Calculated properties

The (112̄0) face of Cd₃Zn₂S₃Se₂ (R3m) (6.1-Å-thick slab) was studied in DFT (PBEsol), where its computed band gap E_g equals 1.78 eV.